- Hf$_{0.6}$Al$_{0.25}$Sc$_{0.15}$O$_{0.72}$N$_{0.72}$ glass: r2SCAN+rVV10 (remark: a learned potential made the glass) harmonic heat capacity at 500 K 0.377 J g⁻¹ K⁻¹, harmonic heat capacity at 600 K 0.391 J g⁻¹ K⁻¹
- Hf$_{0.57}$Al$_{0.43}$O$_{1.276}$N$_{0.339}$ glass: r2SCAN+rVV10 (remark: a learned potential made the glass) harmonic heat capacity at 500 K 0.409 J g⁻¹ K⁻¹, harmonic heat capacity at 600 K 0.426 J g⁻¹ K⁻¹